{"formula": "otherwise clean GaSb(110)", "case": "reaction C2H5* → H* + C2H4(g) (β-hydride elimination; the group's β H atom goes to a surface Sb atom that is three or more bonds from its site) at two bonded surface atoms (Ga-C2H5 and bare Sb), 1.58 nm² cell", "xc": "RPBE//r2SCAN+rVV10", "remark": "not checked against measurements", "barrier height [eV]": 1.97, "E_a,rev (from adsorbed products) [eV]": 0.06}
{"formula": "amorphous ternary oxide containing indium and zinc in a mole ratio of 1 to 5", "case": "In atom (bonded to 5 O; 2.98 Å from the defect) at an O vacancy holding two H (charge +2; as one H on metal and a hydroxyl; the missing O was bonded to 4 Zn; nearest metals Zn at 1.7 Å, Zn at 2.0 Å, Zn at 2.2 Å, Zn at 2.6 Å and In at 3.1 Å)", "xc": "r²SCAN", "remark": "not checked against measurements; a learned potential made the glass; includes a lasting rearrangement of the glass; without the cell's charged background, about 0.2 eV higher per unit of positive charge; with the core hole its sign may differ", "initial-state ΔBE(In 1s) vs. the In mean in the defect-free film [eV]": 0.03, "In 1s BE shift (initial state only, same atom, defective minus pristine) [eV]": -0.12}
{"formula": "gaseous InH3(PMe3)", "case": "name: trihydrido(trimethylphosphine)indium", "xc": "binary-encounter-Bethe (BEB) theory on G0W0 levels//ωB97X-D3(BJ)", "remark": "this method missed its lab check", "peak total electron-impact ionisation cross-section [Å²]": 19.0}
{"formula": "the gas-phase ligand exchange Cu(acac)2 + AlI3 → Cu(acac)I + Al(acac)I2", "case": "acac: acetylacetonate", "xc": "collision theory for hard spheres 5 Å across", "remark": "not checked against measurements; no saddle was found, and the real rate may be far lower", "common logarithm of an upper bound on the second-order rate coefficient in cm³ molecule⁻¹ s⁻¹ at 100 °C in the infinite-pressure limit": -9.8, "common logarithm of an upper bound on the second-order rate coefficient in cm³ molecule⁻¹ s⁻¹ at 200 °C in the infinite-pressure limit": -9.7, "common logarithm of an upper bound on the second-order rate coefficient in cm³ molecule⁻¹ s⁻¹ at 300 °C in the infinite-pressure limit": -9.7, "common logarithm of an upper bound on the second-order rate coefficient in cm³ molecule⁻¹ s⁻¹ at 400 °C in the infinite-pressure limit": -9.6}
{"formula": "Mo(110), with half a layer of O in threefold hollows (2×1)", "case": "band of the twist of NH2 bonded to Mo and N (mixed with the rock of NH2 bonded to Mo and N; one mode per cell) at the reacting site after the step N2H4 → NHNH2* + H* (N2H4 dissociates at a bond to H), 1.1 nm² cell", "xc": "r2SCAN+rVV10", "remark": "not checked against measurements; the product may have lower forms", "IR intensity per cell with the field normal to the surface [km/mol]": 0.0}
{"formula": "silicon-I", "case": "(Au_Si + Sn_Si) complex, net spin 2 μB at charge +1 and 1 μB at charge 0", "xc": "DD-r2SCAN", "remark": "the spin is unsure; the carrier changes its orbital on the way; such barriers missed their lab check, and real ones can be far lower", "activation barrier for capture of an electron at charge +1, Marcus model [eV]": 0.88, "hole capture barrier from Marcus theory (initial charge state 0) [eV]": 0.07}
{"formula": "CH₃CH(CH₃)NH* → CH₃CH(CH₃)N* + H* step on the (101) face of Al/Cu-terminated θ-CuAl₂", "xc": "r2SCAN+rVV10//rev-vdW-DF2", "remark": "the same calculation in rev-vdW-DF2 missed its lab check", "activation energy (E_a) relative to the adsorbed reactant state [eV]": 1.59}
{"formula": "transition state of the gas-phase protolysis Rh(MeCp)(chd) + HI → Rh(chd)I + MeCpH", "case": "singlet path; MeCpH: 1-methylcyclopentadiene, chd: 1,3-cyclohexadiene", "xc": "ωB97X-D3(BJ)", "distance between the H and C atoms of the bond being made [Å]": 1.36, "Mayer bond index for the forming H-C bond": 0.45}